Computed values

Task: estimate the r2SCAN+rVV10 result for LiGaS₂(1 1 0) (space group No. 122).
Answer: E_vac − E_VBM 6.56 eV

Q: What does r2SCAN meta-GGA give for melilite-type Sr₂ZnGe₂O₇(1 0 1)?
A: The E_vac − E_VBM is 5.76 eV.